First-principles data

Q: What does r²SCAN, averaged at 300 K give for O3 Rb2 Sn2 (space group R-3m)?
A: The mean hole mass is 0.28 mₑ.

Q: What does r²SCAN+rVV10, averaged at 300 K give for Br1 I2 Lu1 (space group P-1)?
A: The mean hole mass is 1.86 mₑ.

Task: estimate the r²SCAN, averaged at 300 K result for kesterite-type copper zinc silicon selenide.
Answer: mean hole mass 0.89 mₑ

Q: What does r²SCAN, averaged at 300 K give for Li4HfTiN4 (space group P2/m)?
A: The mean hole mass is 0.56 mₑ.